- Li2SrSnS4 [I-42m]: optB88-vdW harmonic mean of the directional hole effective masses 0.858 m_e
- Sr3HfSnO7 [I4mm, tetragonal], biaxial ε∥ = +1.5%, (001) plane: PBEsol harmonic mean of the directional hole effective masses 1.354 m_e, strain energy 5.332 meV/atom, half-trace of the in-plane stress tensor (compression negative) 4.073 GPa
- MgZnO2 [Cm], -1% biaxial strain in the (010) plane: PBEsol (remark: doubtful) harmonic mean of the directional hole effective masses 0.896 m_e
- MgScGaO4 [R3m, rhombohedral], biaxial ε∥ = -1.5%, (0001) plane: PBEsol (remark: doubtful) harmonic mean of the directional hole effective masses 1.512 m_e
- CaAg2GeO4 [I-42m, tetragonal], +1.6% uniaxial strain parallel to [100]: LDA harmonic mean of the directional hole effective masses 2.298 m_e, strain energy 0.394 meV/atom, uniaxial stress σ (positive in tension) 0.575 GPa
- InGaP2 [P3m1]: r²SCAN harmonic mean of the directional hole effective masses 0.226 m_e
- Sc2InAlN4 [Cm, monoclinic]: RPBE harmonic mean of the directional hole effective masses 0.494 m_e
- Ge4SSe3 [Pm, monoclinic], biaxially strained by +2% in the (001) plane, cell otherwise fixed: rev-vdW-DF2 harmonic mean of the directional hole effective masses 0.548 m_e, strain energy 4.996 meV/atom, half-trace of the in-plane stress tensor (compression negative) 1.763 GPa